PBEsol gives Cu2CoMnO4 (I-4m2) (-1% biaxial strain in the (001) plane) a strain normal to the (001) plane of 1.521 %. PBE gives NaSr2LaTi4O12 (P-42m) (+0.8% biaxial strain in the (001) plane) a strain normal to the (001) plane of -0.552 %. PBEsol gives La2PdCuSb4 (P-4m2, #115) ((001)-plane biaxial strain: +3%) a strain normal to the (001) plane of -3.143 %. PBE gives CaMnF4 (I4/mcm, #140) ((001)-plane biaxial strain: -2.4%) a strain normal to the (001) plane of 1.172 %.